{"formula": "W2MoAl3N6", "sg": "#156", "case": "neutral Al vacancy (site 2 of 3), 48-atom cell", "xc": "GGA-PBEsol", "density of states within about 0.4 eV of the Fermi energy [states/eV per atom]": 0.404, "DOS spin polarization near EF [%]": -0.76}
{"formula": "Ti4CrGa3", "sg": "#139", "case": "vanadium substituting for Ti, 1 in 16", "xc": "r2SCAN+SOC", "density of states within about 0.4 eV of the Fermi energy [states/eV per atom]": 0.674}
{"formula": "Mn4CrO8", "sg": "#12", "case": "Zn substituting for Mn (site 2 of 3), 1 in 8", "xc": "r2SCAN meta-GGA", "remark": "not the ground state", "density of states within about 0.4 eV of the Fermi energy [states/eV per atom]": 0.118, "total spin magnetic moment of the cell [Bohr magnetons]": 31, "maximum site-projected spin moment [Bohr magnetons]": 4.241}
{"formula": "Fr2GeP2", "sg": "#72", "xc": "CAM-B3LYP", "computed maximum gap around the Fermi energy [eV]": 4.277, "computed electronic gap between occupied and empty levels [eV]": 4.277}
{"formula": "Bi2Sb2Se3Te3", "case": "neutral Sb antisite on the Te site (6-fold site) in a sheet, 20-atom cell", "xc": "r2SCAN meta-GGA", "E_vac − E_VBM [eV]": 5.4}
{"formula": "SnGe3", "sg": "#160", "case": "(11-20)-oriented surface, 6.3 Å film, hydrogen-capped", "xc": "GGA-PBEsol", "E_vac − E_VBM [eV]": 4.6}
{"formula": "CrIr2Rh", "sg": "I-4m2", "case": "(100) surface, 7.5 Å film", "xc": "MS0", "remark": "doubtful: it includes the strain energy of another functional's geometry", "surface energy [J/m²]": 3.1}
{"formula": "Cr2TiO4", "sg": "#15", "case": "neutral O vacancy, 28-atom cell", "xc": "r2SCAN+rVV10", "remark": "doubtful: it relaxed to a cell whose proportions differ from the given one's by over 8%", "total spin magnetic moment of the cell [Bohr magnetons]": 0.000, "maximum site-projected spin moment [Bohr magnetons]": 3.156}
{"formula": "SrCa2Mg2Ga2", "sg": "R-3m", "xc": "r2SCAN meta-GGA", "V/N [Å³ per atom]": 28}
{"formula": "chalcopyrite cadmium tin phosphide", "case": "Au substituting for Sn, 1 in 8", "xc": "HSE06 hybrid DFT", "computed maximum gap around the Fermi energy [eV]": 0.707, "computed electronic gap between occupied and empty levels [eV]": 0.000, "lab value": "undoped CdSnP2 (I-42d): band gap = 1.2 eV"}
{"formula": "CaMgAuIn", "sg": "#12", "case": "(110)-oriented surface, 12.4 Å film", "xc": "HSE06 hybrid DFT", "density of states within about 0.2 eV of the Fermi energy [states/eV per atom]": 0.432}
{"formula": "LaCu6In6", "sg": "#12", "case": "Au substituting for Cu (site 1 of 2), 1 in 12", "xc": "BLYP", "remark": "doubtful: it includes the strain energy of another functional's geometry", "substitution energy [eV]": -0.5}
{"formula": "Li2TlCl3", "case": "(010)-oriented slab, about 8 Å thick (on the ordered crystal's own axes)", "xc": "HSE06 hybrid DFT", "E_vac − E_VBM [eV]": 6.8}
{"formula": "TaRhNiZn", "sg": "#119", "case": "(100)-oriented surface, 7.7 Å film", "xc": "r2SCAN+rVV10", "density of states within about 0.2 eV of the Fermi energy [states/eV per atom]": 0.586}
{"formula": "L12 VCo3", "case": "(111)-oriented surface, 4.0 Å film", "xc": "r2SCAN meta-GGA", "remark": "doubtful", "vacuum work function [eV]": 5.0}
{"formula": "Zr4CuC2N", "sg": "R-3m", "case": "(11-20) surface, 6.6 Å film", "xc": "GGA-PBEsol", "surface energy [J/m²]": 2.6}
{"formula": "BaEr2NiO5", "sg": "#71", "case": "(100)-oriented surface, 3.7 Å film", "xc": "GGA-PBEsol", "maximum site-projected spin moment [Bohr magnetons]": 2.793}
{"formula": "VP2O7", "sg": "P21", "case": "Nb substituting for V, 1 in 4", "xc": "HSEsol", "computed electronic gap between occupied and empty levels [eV]": 1.512, "total spin magnetic moment of the cell [Bohr magnetons]": 4, "maximum site-projected spin moment [Bohr magnetons]": 1.641}
{"formula": "Bi4As4Se8Te3S", "sg": "#6", "xc": "SCAN0", "computed band gap [eV]": 1.3}
{"formula": "Mo6BiSe8", "sg": "R-3", "case": "P substituting for Se (4-fold site), 1 in 16", "xc": "DFT-LDA", "remark": "doubtful: it includes the strain energy of another functional's geometry", "substitution energy [eV]": 0.7}
{"formula": "Hf2Zr2S5Te3", "sg": "#6", "case": "2D form, 2 layers", "xc": "SCAN+rVV10", "remark": "doubtful", "vacuum work function [eV]": 5.2}
{"formula": "Ge6SnTe8", "sg": "#148", "case": "2D form, 1 layer", "xc": "HSEsol", "E_vac − E_VBM [eV]": 5.4}
{"formula": "Y6PbGe3Si4", "sg": "P1", "xc": "GGA-PBEsol", "computed band gap [eV]": 0.0}
{"formula": "TiMo2Al", "sg": "#216", "case": "(110)-oriented surface, 11.0 Å film", "xc": "r2SCAN meta-GGA", "density of states within about 0.2 eV of the Fermi energy [states/eV per atom]": 0.690}
{"formula": "CaZrSi2O7", "sg": "C2", "case": "Sb substituting for Si, 1 in 6", "xc": "AM05", "computed electronic gap between occupied and empty levels [eV]": 0.441}
{"formula": "ZrCu3", "sg": "P63/mmc", "case": "(10-10) surface, 9.7 Å film", "xc": "r2SCAN meta-GGA", "density of states within about 0.2 eV of the Fermi energy [states/eV per atom]": 0.521}
{"formula": "HfTiB4", "sg": "#119", "case": "(100)-oriented surface, 8.0 Å film", "xc": "r2SCAN meta-GGA", "vacuum work function [eV]": 4.7}
{"formula": "Zr6GaBi", "sg": "#200", "case": "Hf substituting for Zr, 1 in 24", "xc": "GGA-PBEsol", "substitution energy [eV]": 0.2}
{"formula": "TiGa2F8", "sg": "C2/m", "xc": "HSE06 hybrid DFT", "V/N [Å³ per atom]": 14}
{"formula": "CaTiGeO5", "sg": "#15", "case": "Ta substituting for Ti, 1 in 4", "xc": "r2SCAN+D3(BJ)-ATM", "remark": "doubtful: it includes the strain energy of another functional's geometry", "substitution energy [eV]": 1.2}
{"formula": "Pd3B", "sg": "Pnma", "case": "Au substituting for Pd (14-fold site), 1 in 24", "xc": "HSE06 hybrid DFT", "substitution energy [eV]": 0.7}
{"formula": "CuBiSeTe", "sg": "#166", "case": "2D form, 1 layer", "xc": "r2SCAN+D3(BJ)", "computed band gap [eV]": 0.6}